Computed values

a mean-field microkinetic model on r²SCAN+rVV10//rev-vdW-DF2 (worse than guessing on published processes) run on thermal ALD of Pt on Pt(111) from PtF6, then HCHO, doses: 10 Pa for 2 s then 100 Pa for 10 s, with 5 s purges (remark: this model missed its lab check; self-limited growth; the outcome rests on a by-product's vapour pressure, which is very unsure) finished: net Pt growth per cycle (200 °C) = 3.1 atoms/nm²
HSE06 on r²SCAN geometries run on Si (Fd-3m) doped with 1.56 at.% substitutional Be (7.7×10²⁰ cm⁻³), non-SOC calculation, ordered array of neutral impurities, host at its undoped r2SCAN lattice constants (remark: not checked against measurements) finished: band velocity relative to the undoped band's (corrected for the array's band folding, at the Fermi surface) = 0.98, spectral weight kept by the unfolded band (at the Fermi surface) = 71 %, share of the band on Be (at the Fermi surface) = 8.0 %, share of the band on the replaced atom before doping (at the Fermi surface) = 1.6 %
r²SCAN+rVV10 on rescaled r²SCAN geometries run on titanium monosilicide in Pnma, Ar_i migration (remark: not checked against measurements; the small cell strains the interstitial, raising its energy; the small cell strains the saddle, raising its energy; one hop wasn't confirmed by a DFT saddle, so a barrier may be higher) finished: migration barrier for diffusion along [010] (without zero-point energy) = 1.37 eV, migration barrier for diffusion along [010] (with zero-point energy from r2SCAN) = 1.36 eV
r²SCAN-D4//rev-vdW-DF2 run on solid Fe(C11H16O2)(CO)3 (C11H16O2 has SMILES CC(C)(C)C(=O)OC1=CC=CCC1), molecular crystal, SG P21/c, 4 f.u./primitive cell (remark: the same calculation in rev-vdW-DF2 missed its lab check on differences between like compounds) finished: static sublimation energy (no vibrations) = 102.3 kJ/mol, sublimation enthalpy at 298 K (estimated as the static energy minus 2RT) = 97.4 kJ/mol, D4 dispersion part of the static sublimation energy = 62.5 kJ/mol
r²SCAN on HSE06 geometries run on monoclinic hafnium dioxide in P21/c, N–Zr complex (NO–ZrHf), q = 0, S = 1/2, 3-fold coordinated O site with a mean Hf–O distance of 2.08 Å, approximate C1 symmetry (remark: this charge is never the stable one) finished: net spin on all the Hf atoms = 0.00 electrons, net spin on all the N atoms = 0.82 electrons, net spin on all the O atoms = 0.18 electrons, net spin on all the Zr atoms = -0.01 electrons
harmonic transition-state theory on optB88-vdW//rev-vdW-DF2 run on surface reaction Ti(CH3CH(CH2)O)(ads) → Ti(ads) + CH3CH(CH2)O(ads) on Ti5Si3(0001), Si/Ti-terminated (remark: the same calculation in rev-vdW-DF2 missed its lab check on barriers; the barrier may be too low, as DFT didn't follow the whole path) finished: log10 of the forward rate constant in s⁻¹ (200 °C) = -1.6, log10 of the forward rate constant in s⁻¹ (300 °C) = 0.9, log10 of the forward rate constant in s⁻¹ (400 °C) = 2.7
HSE06 run on HfZrO4 in Pc, Si on Hf's site next to W on Hf's site, polar orthorhombic phase, Hf and Zr in alternate (001) planes, charge +1, spin 1/2, about C1 symmetry, nucleus: O with 1 W at 2.04 Å, 2 Zr at 2.17 to 2.26 Å and 1 Hf at 2.30 Å, 2.04 Å from the atom with the most spin finished: isotropic ¹⁷O hyperfine coupling a = 0.36 MHz, axial ¹⁷O hyperfine coupling b (A∥ = a + 2b) = -5.48 MHz, quadrupole coupling eQVzz/h of ¹⁷O = -2.01 MHz, field-gradient asymmetry η = 0.63, net spin on the atom (in its Voronoi cell) = 0.042 electrons, net p spin on the atom (in its PAW sphere) = 0.013 electrons
HSE06 run on elemental silicon, Sb–Se complex (SbSi–SeSi), ground-state configuration in each charge state (remark: the pair may not be bound) finished: transition level above valence band (+2/+1) = 0.01 eV, pressure coefficient of the transition level's height above the valence band (+2/+1) = -16 meV/GPa, pressure coefficient of the transition level's depth below the conduction band (+2/+1) = -2 meV/GPa
r2SCAN run on TaAs in I41md, free-standing 1.17 nm thick (001) film, 8 atomic layers, unlike faces with the top one Ta-terminated, with 8.4 O atoms/nm² adsorbed in an ordered layer on the top face finished: height of O above the film's highest atom = 1.00 Å, shortest distance from adsorbed O to Ta = 1.99 Å
ωB97M-V/SMD//B3LYP-D4 run on the aqueous oxidation of the Si-H bond of SiH-H on an edge of a ten-atom cage cut from silicon and capped with H, as on a (100) face (a cluster model of silicon) by H2O2 with NH3, 3 further explicit waters, etchant at 1 mol/L, its parts already together, multistep oxidation (remark: this method missed its lab check) finished: electronic energy of the reactant complex relative to the separated reactants = -28.7 kJ/mol, electronic energy of the first transition state relative to the separated reactants (Si-O forms) = 3.5 kJ/mol, electronic energy of the intermediate relative to the separated reactants (adduct) = -18.5 kJ/mol, electronic energy of the product complex relative to the separated reactants = -458.6 kJ/mol
HSE06 run on low quartz (silicon(IV) oxide), Sn–vacancy complex (SnSi–VSi), N↑ − N↓ equivalent to 0 μB at q = 0 and 1 μB at q = -1 (remark: a lower electronic state was found; the same atoms are lower as another defect; one vibration describes it poorly; such values missed their lab check) finished: Huang Rhys factor (charge 0, from the geometry of charge -1) = 52, effective phonon energy (charge 0, along the 0/-1 configuration coordinate) = 47 meV, Huang Rhys factor (charge -1, from the geometry of charge 0) = 110, effective phonon energy (charge -1, along the 0/-1 configuration coordinate) = 26 meV
r²SCAN+rVV10 run on bare β-Ga2O3(010), C atom (bonded to 2 C and N) of intact adsorbed aniline, coverage 0.73 per nm² (remark: the surface is metastable, as it has a lower form) finished: shortest bond length C-C = 1.39 Å, longest bond length C-C = 1.40 Å, bond length C-N = 1.45 Å, height above the adsorbate-free surface's top heavy atom = 2.1 Å